Computed values

Crystal & Space group & System & Theory & Result \\
\hline
LiNbOS & No. 17 & - & PBE & density of states within about 0.4 eV of the Fermi energy 0.441 states/eV per atom; total energy with respect to the Pmm2-ordered phase 65.75 meV atom⁻¹ \\
Ga2InO6Sc & No. 146 & ε_biax = -1.5% in the (0001) plane & PBEsol & volume 10.7 A^3/atom \\